Formula & Symmetry & Theory & Energy of formation [eV per atom] \\
\hline
Rb2Sr2GeNb2O10 & Ccce & r2SCAN & -2.74 \\
orthorhombic gallium monoxide & Pnnm, No. 58 & r2SCAN & -1.73 \\
orthorhombic Cu₃OCl₂ & Imm2, No. 44 & r2SCAN & -0.59 \\
rhombohedral TlBa₂F₇ & R3̄, No. 148 & r2SCAN & -3.34 \\